Simulation summary

| compound | space group | system | theory | average Ti 2p3/2 binding energy (core-hole method) [eV] | site-to-site spread in Ti 2p3/2 binding energy (max − min) [eV] |
|---|---|---|---|---|---|
| tetragonal Ti<sub>2</sub>H<sub>3</sub> | P4<sub>2</sub>/mcm | - | r2SCAN, with a core hole | 454.07 | 0.00 |
| trigonal Ti<sub>2</sub>CH<sub>3</sub> | P-3m1 | element: Ti | r2SCAN, with a core hole | 454.56 | 0.00 |
| TiRuH3 | Cmcm | element: Ti | r2SCAN, with a core hole | 454.80 | 0.00 |
| cubic TiCH | F-43m | element: Ti | r2SCAN, with a core hole | 454.12 | 0.00 |